First-principles data

[r2SCAN meta-GGA] tetragonal ZnAl2S4 (zinc thioaluminate) (I-4, tetragonal): ΔEf = -1.20 eV/atom
[r2SCAN meta-GGA] cubic YNi4Sn (F-43m, cubic): ΔEf = -0.33 eV/atom
[r²SCAN+U] trigonal Li2RaMnV2O8 (P-3, trigonal): ΔEf = -2.61 eV/atom
[r²SCAN+U] cubic Cs2NaPuBr6 (Fm-3m, cubic): ΔEf = -2.03 eV/atom
[r2SCAN meta-GGA] orthorhombic Zr3PdPt2Ga2Al (Amm2, orthorhombic): ΔEf = -1.00 eV/atom
[r2SCAN meta-GGA] HfFeB3 (Cmcm): ΔEf = -0.65 eV/atom
[r2SCAN meta-GGA] cubic AgMg3Se4 (Pm-3m, cubic): ΔEf = -1.11 eV/atom
[r²SCAN+rVV10] tetragonal La2CuSb4 (P-4m2, tetragonal): ΔEf = -0.93 eV/atom
[r2SCAN meta-GGA] tetragonal Ti2Cu2Au (P4/mbm, tetragonal): ΔEf = -0.19 eV/atom
[r²SCAN+rVV10] IrTe6Cl3 (R-3c): ΔEf = -0.46 eV/atom
[r2SCAN meta-GGA] Sr5Pt2Sn (I4/mcm): ΔEf = -0.79 eV/atom
[r2SCAN meta-GGA] trigonal BaCuIO6 (P312, trigonal): ΔEf = -1.18 eV/atom
[r²SCAN+rVV10] tetragonal Ca2PbSnTe4 (P4/mmm, tetragonal): ΔEf = -1.15 eV/atom
[r2SCAN meta-GGA] tetragonal Ba2Cu3O2Se2 (I4/mmm, tetragonal): ΔEf = -1.45 eV/atom
[r2SCAN meta-GGA] hexagonal CePdHg (P-62m, hexagonal): ΔEf = -0.71 eV/atom
[r2SCAN meta-GGA] Sr4Sb2O9 (P21/c): ΔEf = -2.53 eV/atom